According to r²SCAN+rVV10, ZrPdCu (I4mm) has an elongation of the equilibrium morphology of 1.14, a flatness of the Wulff construction of 1, a largest {hkl} Wulff area fraction of 32 %, a weighted surface energy of the Wulff shape of 2.08 J/m², a formation energy of a 5-nanometer particle of -0.235 eV/atom and a sphericity of the equilibrium crystal shape of 0.94.

According to r²SCAN+rVV10, parkerite-type Ni3Bi2S2 has an elongation of the equilibrium morphology of 1.13, a flatness of the Wulff construction of 1.7, a largest {hkl} Wulff area fraction of 37 %, a weighted surface energy of the Wulff shape of 0.687 J/m², a formation energy of a 5-nanometer particle of -0.231 eV/atom and a sphericity of the equilibrium crystal shape of 0.88.

According to r²SCAN+rVV10, NASICON-type silver zirconium phosphate has an elongation of the equilibrium morphology of 1, a flatness of the Wulff construction of 1.03, a largest {hkl} Wulff area fraction of 79 %, a weighted surface energy of the Wulff shape of 0.95 J/m², a formation energy of a 5-nanometer particle of -2.654 eV/atom and a sphericity of the equilibrium crystal shape of 0.862.

According to r²SCAN, Y2ZrN3 (Immm) has an elongation of the equilibrium morphology of 1.01, a flatness of the Wulff construction of 1.02, a weighted surface energy of the Wulff shape of 1.27 J/m², a formation energy of a 5-nanometer particle of -1.801 eV/atom and a sphericity of the equilibrium crystal shape of 0.81.

At the r²SCAN level, Eu3Rh (Pnma) shows an elongation of the equilibrium morphology of 1.08, a flatness of the Wulff construction of 1.1, a weighted surface energy of the Wulff shape of 0.65 J/m², a formation energy of a 5-nanometer particle of -0.172 eV/atom and a sphericity of the equilibrium crystal shape of 0.96.

At the r²SCAN+rVV10 level, Ba2ZnSe3 (Pnma) shows an elongation of the equilibrium morphology of 1.09, a flatness of the Wulff construction of 1.051, a largest {hkl} Wulff area fraction of 32 %, a weighted surface energy of the Wulff shape of 0.57 J/m², a formation energy of a 5-nanometer particle of -1.754 eV/atom and a sphericity of the equilibrium crystal shape of 0.92.

At the r²SCAN level, Sm5Ga2Te2 (Cmce) shows an elongation of the equilibrium morphology of 1.01, a flatness of the Wulff construction of 1.82, a largest {hkl} Wulff area fraction of 46 %, a weighted surface energy of the Wulff shape of 0.72 J/m², a formation energy of a 5-nanometer particle of -0.935 eV/atom and a sphericity of the equilibrium crystal shape of 0.85.

According to r²SCAN, SrSnO3 (P63/mmc) has an elongation of the equilibrium morphology of 1.77, a flatness of the Wulff construction of 1, a largest {hkl} Wulff area fraction of 59 %, a weighted surface energy of the Wulff shape of 0.721 J/m², a formation energy of a 5-nanometer particle of -2.202 eV/atom and a sphericity of the equilibrium crystal shape of 0.89.

According to r²SCAN, Ba3Zr2O7 (I4/mmm) has an elongation of the equilibrium morphology of 1, a flatness of the Wulff construction of 1.63, a largest {hkl} Wulff area fraction of 44 %, a weighted surface energy of the Wulff shape of 0.87 J/m², a formation energy of a 5-nanometer particle of -3.351 eV/atom and a sphericity of the equilibrium crystal shape of 0.86.

At the r²SCAN+D4 level, Sb8Te9 (R-3m) shows an elongation of the equilibrium morphology of 1, a flatness of the Wulff construction of 2.58, a largest {hkl} Wulff area fraction of 55 %, a weighted surface energy of the Wulff shape of 0.25 J/m², a formation energy of a 5-nanometer particle of -0.034 eV/atom and a sphericity of the equilibrium crystal shape of 0.78.

At the r²SCAN+rVV10 level, Bi4InTe7 (P-3m1) shows an elongation of the equilibrium morphology of 1, a flatness of the Wulff construction of 2.543, a largest {hkl} Wulff area fraction of 51 %, a weighted surface energy of the Wulff shape of 0.29 J/m², a formation energy of a 5-nanometer particle of -0.184 eV/atom and a sphericity of the equilibrium crystal shape of 0.80.

At the r²SCAN+rVV10 level, BaAg2Ge2 (I4/mmm) shows an elongation of the equilibrium morphology of 1, a flatness of the Wulff construction of 1.02, a largest {hkl} Wulff area fraction of 39 %, a weighted surface energy of the Wulff shape of 0.91 J/m², a formation energy of a 5-nanometer particle of -0.212 eV/atom and a sphericity of the equilibrium crystal shape of 0.95.

According to r²SCAN+rVV10, Y2Rh3Sn5 (Cmc2_1) has an elongation of the equilibrium morphology of 1.09, a flatness of the Wulff construction of 1.012, a largest {hkl} Wulff area fraction of 17 %, a weighted surface energy of the Wulff shape of 1.35 J/m², a formation energy of a 5-nanometer particle of -0.569 eV/atom and a sphericity of the equilibrium crystal shape of 0.96.

According to r²SCAN, Ti3BeP2 (Pnma) has an elongation of the equilibrium morphology of 1.13, a flatness of the Wulff construction of 1.03, a largest {hkl} Wulff area fraction of 37 %, a weighted surface energy of the Wulff shape of 1.94 J/m², a formation energy of a 5-nanometer particle of -0.878 eV/atom and a sphericity of the equilibrium crystal shape of 0.94.

According to r²SCAN+rVV10, CuGa3As2Te2 (P-4m2) has an elongation of the equilibrium morphology of 1, a flatness of the Wulff construction of 1.36, a largest {hkl} Wulff area fraction of 56 %, a weighted surface energy of the Wulff shape of 0.67 J/m², a formation energy of a 5-nanometer particle of -0.231 eV/atom and a sphericity of the equilibrium crystal shape of 0.93.

At the r²SCAN+rVV10 level, Cu2GeTeSe2 (Imm2) shows an elongation of the equilibrium morphology of 1.04, a flatness of the Wulff construction of 1.033, a largest {hkl} Wulff area fraction of 26 %, a weighted surface energy of the Wulff shape of 0.52 J/m², a formation energy of a 5-nanometer particle of -0.128 eV/atom and a sphericity of the equilibrium crystal shape of 0.95.

According to r²SCAN+rVV10, Bi2InTe4 (R-3m) has an elongation of the equilibrium morphology of 1, a flatness of the Wulff construction of 2.15, a largest {hkl} Wulff area fraction of 45 %, a weighted surface energy of the Wulff shape of 0.28 J/m², a formation energy of a 5-nanometer particle of -0.197 eV/atom and a sphericity of the equilibrium crystal shape of 0.83.

According to r²SCAN, Hg7Cd5 (C2/m) has an elongation of the equilibrium morphology of 1.06, a flatness of the Wulff construction of 1.1, a weighted surface energy of the Wulff shape of 0.35 J/m², a formation energy of a 5-nanometer particle of 0.082 eV/atom and a sphericity of the equilibrium crystal shape of 0.93.

At the r²SCAN level, Ti3SnN2 (P63/mmc) shows an elongation of the equilibrium morphology of 1.21, a flatness of the Wulff construction of 1, a largest {hkl} Wulff area fraction of 59.7 %, a weighted surface energy of the Wulff shape of 1.36 J/m², a formation energy of a 5-nanometer particle of -1.264 eV/atom and a sphericity of the equilibrium crystal shape of 0.93.

At the r²SCAN level, IrSi2 (Fm-3m) shows an elongation of the equilibrium morphology of 1, a flatness of the Wulff construction of 1, a largest {hkl} Wulff area fraction of 98 %, a weighted surface energy of the Wulff shape of 1.13 J/m², a formation energy of a 5-nanometer particle of -0.382 eV/atom and a sphericity of the equilibrium crystal shape of 0.85.

At the r²SCAN level, TiGaAl2 (I4/mmm) shows an elongation of the equilibrium morphology of 1.04, a flatness of the Wulff construction of 1, a weighted surface energy of the Wulff shape of 1.634 J/m², a formation energy of a 5-nanometer particle of -0.235 eV/atom and a sphericity of the equilibrium crystal shape of 0.93.

At the r²SCAN level, Ni5O6 (C2/m) shows an elongation of the equilibrium morphology of 1.01, a flatness of the Wulff construction of 1.13, a largest {hkl} Wulff area fraction of 52 %, a weighted surface energy of the Wulff shape of 1.05 J/m² and a formation energy of a 5-nanometer particle of -1.015 eV/atom.

At the r²SCAN level, ZrOsGe (P-62m) shows an elongation of the equilibrium morphology of 1, a flatness of the Wulff construction of 1.12, a weighted surface energy of the Wulff shape of 1.895 J/m², a formation energy of a 5-nanometer particle of -0.430 eV/atom and a sphericity of the equilibrium crystal shape of 0.92.

At the r²SCAN+rVV10 level, GeTe2 (I-42d) shows an elongation of the equilibrium morphology of 1, a flatness of the Wulff construction of 1.016, a largest {hkl} Wulff area fraction of 89 %, a weighted surface energy of the Wulff shape of 0.34 J/m², a formation energy of a 5-nanometer particle of 0.077 eV/atom and a sphericity of the equilibrium crystal shape of 0.88.